Simulation summary

* TaP (I41md), free-standing 2.05 nm diameter [100] nanowire, 70 atoms per repeat, as Ta35P35: r²SCAN (remark: partly reconstructed from the ideal cut; magnetic here, unlike the bulk, perhaps spuriously) mean change in bond length after relaxation, relative to the as-cut structure -0.3 %, greatest width of the nanowire between atomic centres 19.4 Å
* VSi2 (vanadium silicide) (P6_222), freestanding [0001]-oriented nanowire, 0.61 nm in diameter,, 15 atoms/cell, cell formula V5Si10: r²SCAN (remark: partly reconstructed from the ideal cut; magnetic here, unlike the bulk, perhaps spuriously) mean change in bond length after relaxation, relative to the as-cut structure 6.2 %, greatest width of the nanowire between atomic centres 5.6 Å
* Pd2Al3 intermetallic (P-3m1), freestanding [0001]-oriented nanowire, 1.25 nm in diameter,, 40 atoms/cell, cell formula Al24Pd16: r²SCAN mean change in bond length after relaxation, relative to the as-cut structure -1.1 %, greatest width of the nanowire between atomic centres 11.9 Å
* ScAl intermetallic (Pm-3m), freestanding [100]-oriented nanowire, 1.52 nm in diameter,, 32 atoms/cell, cell formula Al16Sc16: r²SCAN (remark: magnetic here, unlike the bulk, perhaps spuriously) mean change in bond length after relaxation, relative to the as-cut structure -0.3 %, greatest width of the nanowire between atomic centres 13.6 Å
* OsAl (Pm-3m), free-standing 0.96 nm diameter [111] nanowire, 28 atoms per repeat, as Al14Os14: r²SCAN (remark: magnetic here, unlike the bulk, perhaps spuriously) mean change in bond length after relaxation, relative to the as-cut structure -0.7 %, greatest width of the nanowire between atomic centres 8.8 Å
* TiSi2 (Fddd), free-standing 1.28 nm diameter [001] nanowire, with a the shortest axis and c the longest, 78 atoms per repeat, as Ti26Si52: r²SCAN (remark: partly reconstructed from the ideal cut; magnetic here, unlike the bulk, perhaps spuriously) mean change in bond length after relaxation, relative to the as-cut structure -0.1 %, greatest width of the nanowire between atomic centres 12.4 Å